DFT results

When AuInSe2 in Cc is calculated with r2SCAN with the gap of HSE06, with independent particles, the largest principal refractive index at 1310 nm is 2.86.
When Cu2BeSiTe4 in I-42m is calculated with r2SCAN with the gap of HSE06, with independent particles, the largest principal refractive index at 1310 nm is 3.31.